Task: estimate the r2SCAN+rVV10 result for Cl7IPu3 [P3m1, trigonal].
Answer: formation energy from the elements -2.25 eV per atom